{"formula": "Cu4MoO5", "sg": "P2", "case": "no spin", "xc": "DFT-r2SCAN", "formation enthalpy [eV per atom]": -1.10}
{"formula": "Ti3N", "sg": "P6222", "xc": "DFT-r2SCAN", "volumetric mass density [g/cm³]": 4.74, "E_hull (compound itself excluded from the hull) [meV atom⁻¹]": 76, "atomization energy per atom [eV per atom]": 5.73, "N(EF) [per eV per atom]": 0.51}
{"formula": "Cs4Fe3MnO8", "sg": "P2_12_12", "xc": "DFT-HSE06", "magnetic moment [μB per atom]": 0.00}
{"formula": "La2FeNiSi2", "sg": "Pccm", "xc": "DFT-r2SCAN", "magnetic moment [μB per atom]": 0.00}
{"formula": "K2Zn7Po4", "sg": "P-1", "case": "no spin", "xc": "DFT-r2SCAN", "volumetric mass density [g/cm³]": 5.95, "atomization energy per atom [eV per atom]": 1.90}
{"formula": "Al4C2Si", "sg": "P2_1/c", "xc": "DFT-r2SCAN", "volumetric mass density [g/cm³]": 2.88, "E_hull (compound itself excluded from the hull) [meV atom⁻¹]": 74, "atomization energy per atom [eV per atom]": 4.98, "N(EF) [per eV per atom]": 0.16}
{"formula": "Ca3O5Ti", "sg": "R-3m", "xc": "DFT-r2SCAN", "cell volume per atom [Å³ per atom]": 14.9}
{"formula": "La2ReO5", "sg": "P4/m", "case": "no spin", "xc": "DFT-r2SCAN", "formation enthalpy [eV per atom]": -3.00}
{"formula": "Cl7TlYbZn", "sg": "Cm", "xc": "DFT-r2SCAN", "remark": "the magnetic order is undecided", "magnetic moment [μB per atom]": 0.00}
{"formula": "As2SnV", "sg": "P2_1", "xc": "r2SCAN+rVV10", "formation enthalpy [eV per atom]": -0.32}
{"formula": "CMn7", "sg": "Pmm2", "xc": "DFT-r2SCAN", "cell volume per atom [Å³ per atom]": 13.3}
{"formula": "LaSiSr2", "sg": "P2_1/c", "xc": "DFT-r2SCAN", "calculated E_gap [eV]": 0.00}
{"formula": "TaN", "sg": "P-6m2", "xc": "DFT-PBEsol", "magnetic moment [μB per atom]": 0.00}
{"formula": "Cs4(CN)I3", "sg": "R3m", "case": "(11-20) surface", "xc": "DFT-r2SCAN", "E_surf [J m-2]": 0.17}
{"formula": "CMn4OsTcZn2", "sg": "Pmmm", "xc": "DFT-r2SCAN", "energy gain of noncollinear order over the lowest collinear state [meV per magnetic atom]": 0.0, "energy lowering due to spin noncollinearity with the structure frozen [meV per magnetic atom]": 0.0, "energy gain of noncoplanar order over the lowest coplanar or collinear state [meV per magnetic atom]": 0.0, "stabilisation energy of the lowest-energy order found (collinear or non-collinear) with respect to the candidate's own magnetic order [meV per magnetic atom]": 0.0, "net moment per magnetic atom from an unconstrained noncollinear calculation [μB]": 3.07, "magnetisation with non-collinear order allowed [T]": 1.24}
{"formula": "Mn2Ga3", "sg": "P4/mmm", "xc": "DFT-r2SCAN", "bulk modulus B [GPa]": 80}
{"formula": "AuCuMgO2", "sg": "Cccm", "xc": "DFT-r2SCAN", "cell volume per atom [Å³ per atom]": 17.8}
{"formula": "Mn7Se8", "sg": "P-4m2", "xc": "DFT-r2SCAN", "remark": "the magnetic order is undecided", "maximum magnetic moment on an individual atom [μB]": 4.12, "saturation magnetisation μ_0M_s [T]": 0.09, "unsigned degree of spin polarisation at EF [%]": 94}
{"formula": "Y2SnSe4", "sg": "R-3m", "xc": "DFT-r2SCAN", "cell volume per atom [Å³ per atom]": 29.1}
{"formula": "NiO6SiY2", "sg": "C2/m", "xc": "r2SCAN+U", "calculated smallest valence-to-conduction band separation at the same k-point [eV]": 4.29}
{"formula": "S3ScY", "sg": "Pnma", "xc": "DFT-r2SCAN", "cell volume per atom [Å³ per atom]": 21.3}
{"formula": "GaPt3Ru3", "sg": "P1", "xc": "DFT-r2SCAN", "formation enthalpy [eV per atom]": -0.19}
{"formula": "C2Mo3", "sg": "Pmn2_1", "case": "no spin", "xc": "DFT-r2SCAN", "modulus of elasticity in shear [GPa]": 163, "Young's modulus (Y) [GPa]": 417}
{"formula": "Cu5Pt6Ti", "sg": "Cmmm", "xc": "DFT-r2SCAN", "magnetic moment [μB per atom]": 0.00}
{"formula": "Ga5NiSiSr2", "sg": "Cmcm", "xc": "DFT-r2SCAN", "volumetric mass density [g/cm³]": 5.60, "E_hull (compound itself excluded from the hull) [meV atom⁻¹]": 63, "atomization energy per atom [eV per atom]": 3.49, "N(EF) [per eV per atom]": 0.34}
{"formula": "InO4Os", "sg": "P-42_1m", "xc": "DFT-r2SCAN", "volumetric mass density [g/cm³]": 8.64, "E_hull (compound itself excluded from the hull) [meV atom⁻¹]": 7, "atomization energy per atom [eV per atom]": 5.05}
{"formula": "N5SiW3", "sg": "P321", "xc": "DFT-r2SCAN", "magnetic moment [μB per atom]": 0.00}
{"formula": "FeGeTe3", "sg": "Pca21", "xc": "r2SCAN+rVV10", "magnetic moment [μB per atom]": 0.00}
{"formula": "Ag2CdO4Pb", "sg": "C2/m", "case": "start: HSE06", "xc": "G0W0@HSE06 with spin-orbit coupling", "class margin from G₀W₀ quasiparticle energies [eV]": 1.64, "signed inversion gap at the G0W0 level (negative when bands are inverted) [eV]": 1.64}
{"formula": "Ir4Mn3Ti", "sg": "Cmmm", "xc": "SCAN", "remark": "the magnetic order is undecided", "magnetic moment [μB per atom]": 0.39}
{"formula": "MgIn2Sn2Sb2", "sg": "R-3m", "case": "(10-14) surface", "xc": "DFT-r2SCAN", "workfunction [eV]": 4.56}
{"formula": "Ag2HgIn", "sg": "Pmmn", "xc": "r2SCAN+rVV10", "formation enthalpy [eV per atom]": -0.01}